Computed values

1. mercury thallium telluride HgTlTe [Pnma]: optB88-vdW formation energy -0.1 eV per atom
2. RbKAl2H8 [Cmmm]: LDA formation energy -0.3 eV per atom
3. TaWS3Te [P3m1]: SevenNet-l3i5 (machine-learned potential) (remark: doubtful: it includes the strain energy of another functional's geometry) formation energy -0.7 eV per atom
4. rutile-type TaO2: r2SCAN formation energy -2.8 eV per atom
5. Ba2SrTi2SnO9 [Cmmm]: PBE formation energy -2.8 eV per atom
6. scandium gallium tungsten oxide Sc3Ga3WO12 [R3]: PBEsol formation energy -2.6 eV per atom
7. Au2PdPbO4 [I-4m2]: PBE formation energy -0.1 eV per atom
8. titanium chromium carbide TiCrC2 [P4/mmm]: PBEsol (remark: doubtful) formation energy -0.4 eV per atom
9. zinc-blende BN: r2SCAN+rVV10 (remark: doubtful: it includes the strain energy of another functional's geometry) formation energy -1.4 eV per atom [measured: formation enthalpy = -266.8 kJ/mol (cubic (c-BN), 298 K, fluorine combustion calorimetry)]
10. Ni-Cu-Al compound NiCuAl [F-43m]: PBE formation energy -0.1 eV per atom
11. scandium lead tantalum oxide ScPb2TaO6 [Imm2], Pmm2 ordered phase, 100% dissimilar pairs: PBE (remark: doubtful: it includes the strain energy of another functional's geometry) formation energy -2.4 eV per atom
12. CoPdSi [P-62m], spins ferromagnetic: LDA (remark: doubtful) formation energy -0.6 eV per atom
13. KZnCO3F [P-6m2]: r2SCAN formation energy -1.9 eV per atom
14. Ta-Mo-Ir-Co compound TaMoIr3Co3 [Pm]: optB88-vdW (remark: doubtful: it includes the strain energy of another functional's geometry) formation energy -0.4 eV per atom
15. Au2ZnSiH8 [P3m1]: optB88-vdW (remark: doubtful: it includes the strain energy of another functional's geometry) formation energy 0.4 eV per atom
16. Cr4OSe3Cl4 [Pmm2]: rev-vdW-DF2 formation energy -0.9 eV per atom
17. Hf2CSi [R-3m]: PBE formation energy -0.7 eV per atom
18. ordered InSe0.5S0.5 [P63mc]: PBE+D3 formation energy -0.6 eV per atom
19. cadmium manganese oxide Cd2Mn3O8 [C2/m]: PBE+U formation energy -1.8 eV per atom
20. PbCdSe2 [P-6m2]: PBE+D3(BJ) formation energy -0.3 eV per atom
21. lead calcium ruthenium oxide PbCaRuO4 [I4mm]: PBE (remark: doubtful: it includes the strain energy of another functional's geometry) formation energy -1.5 eV per atom
22. tantalum niobium nitride TaNbN [P31m]: LDA (remark: doubtful: it includes the strain energy of another functional's geometry) formation energy -1.3 eV per atom
23. lutetium cobalt phosphide LuCo4P2 [P42/mnm]: SevenNet-l3i5 (machine-learned potential) formation energy -0.8 eV per atom
24. CsCaIBr2 [P4/mmm]: r2SCAN formation energy -2.2 eV per atom